| formula | symmetry | functional | mean plasma energy ħω_p [eV] |
|---|---|---|---|
| CCl2Hf2In3 | P-3m1, #164 | r2SCAN+rVV10, from the Fermi surface | 4.96 |
| Cl2La2Sb | P-3m1, #164 | r2SCAN+rVV10, from the Fermi surface | 2.72 |